{"formula": "4H-SiC", "case": "La dopant on a C site, 4H structure, La displaced from the hexagonal carbon site on relaxation, defect charge +3, 1×10²⁰ defects per cm³, excluding scattering by free carriers", "xc": "r2SCAN + T-matrix and Boltzmann transport", "remark": "this method missed its lab check on dopants that give free carriers", "average defect scattering rate of 2 THz phonons from mass contrast alone [ns⁻¹]": 2.0, "average defect scattering rate of 3 THz phonons from mass contrast alone [ns⁻¹]": 18, "average defect scattering rate of 4 THz phonons from mass contrast alone [ns⁻¹]": 170, "average defect scattering rate of 6 THz phonons from mass contrast alone [ns⁻¹]": 230, "average defect scattering rate of 8 THz phonons from mass contrast alone [ns⁻¹]": 72, "average defect scattering rate of 12 THz phonons from mass contrast alone [ns⁻¹]": 77}